bcc Mo(110) / 4 atomic planes of W2N (fcc metal with ordered N in half of its octahedral holes)(001) / bcc Mo(110) junction, films in order from the bottom, supercell of 8/3/8 surface cells, strained ≤ 2.6% to match, close-packed rows of each film at 8° then 8° to those of the film below by DFT-PBEsol (remark: the same calculation in r2SCAN missed its lab check; an idealized interface; a layer is distorted or partly rebuilt; a lower structure may exist) -> Wad of the Mo(bottom)/W2N interface 5.00 J/m²
B20 CoSi(001)–TaN(111)–B20 CoSi(001) junction with the rock-salt TaN layer 7 atomic planes thick and terminated by Ta, films in order from the bottom, supercell of 5/12/5 surface cells, strained ≤ 2.7% to match, close-packed rows of each film at 7° then 7° to those of the film below by DFT-PBEsol (remark: the same calculation in r2SCAN missed its lab check; an idealized interface) -> Wad at the lower CoSi/TaN interface 4.61 J/m²
MnP-type PtSi(010) / NaCl-type TiN(111) (7 atomic planes, N-terminated) / MnP-type PtSi(010) junction, films in order from the bottom, supercell of 3/13/3 surface cells, strained ≤ 2.8% to match, close-packed rows of each film at 1° then 1° to those of the film below by RPBE (remark: the same calculation in r2SCAN missed its lab check; an idealized interface; a lower structure may exist) -> Wad at the lower PtSi/TiN interface 1.53 J/m²